Computed values

CaCo4As2, (100) film, about 14 Å thick (on the ordered crystal's own axes), with Sb for the outermost As | GGA-PBEsol | mean nearest-neighbour distance: 2.407 Å | vertical height h between the lowest and highest atoms: 14.83 Å | minimum distance d_min from a substitution site to any atom in the rest of the slab: 2.455 Å
Sn2Cu2Au3Ag (space group Pm), neutral silver vacancy, calculated in a cell of 32 atoms | HSE | DOS near EF (about ±0.4 eV): 0.289 states/eV per atom
stannite-type CdCu2SiTe4, chromium replacing cadmium, 1 out of 4 | DD-r2SCANH | calculated largest Eg near the Fermi energy: 0.459 eV | calculated E_LUMO − E_HOMO: 0.348 eV | net spin magnetization integrated over the cell: 4 μ_B | largest on-site spin moment: 3.880 μ_B
Ga6As5Sb (space group Cm) | SOGGA (remark: doubtful: it includes the strain energy of another functional's geometry) | formation energy from the elements: -0.1 eV per atom
cupric sulfate (space group P2_1/m), nanosheet, 3-layer-thick film | r2SCAN+D3(BJ) (remark: not the ground state) | mean nearest-neighbour distance: 1.566 Å | vertical height h between the lowest and highest atoms: 12.41 Å | average interlayer spacing: 4.714 Å
M-gadolinium orthoniobate, titanium replacing gadolinium, 1 out of 4 | HSE (remark: doubtful: it includes the strain energy of another functional's geometry) | substitution energy: 3.0 eV
Sr2CuP2O8 (space group C2/m), (001) surface, 18.8 Å film | GGA-PBEsol (remark: not the ground state) | largest on-site spin moment: 0.623 μ_B
triclinic cupric tungstate (space group P-1), ruthenium replacing copper, 1 out of 4 | vdW-DF-C09 (remark: not the ground state) | DOS near EF (about ±0.4 eV): 0.454 states/eV per atom | spin polarization near EF: -52.90 % | net spin magnetization integrated over the cell: 2.997 μ_B | largest on-site spin moment: 0.981 μ_B
Ta3MoRu10Co2 (space group I4/mmm) | r²SCAN | volume per atom: 14 A^3/atom
Be2SiCN4 (space group I-4) | r²SCAN | me*: 0.38 m₀
Cu3AsSe4 (space group P-43m), phosphorus replacing selenium, 6.25% P-doped | GGA-PBEsol | DOS near EF (about ±0.4 eV): 0.474 states/eV per atom
SnGaMn (space group I4/mmm) | GGA-PBEsol | net magnetization: 0.7 μB per atom